Simulation summary

- zinc-blende aluminum monophosphide, -0.8% biaxial strain in the (001) plane: PBEsol+D3(BJ) cell volume per atom 20 A^3/atom
- FeSi-type ruthenium monosilicide, +2% biaxial strain in the (001) plane: DFT-PBEsol cell volume per atom 13 A^3/atom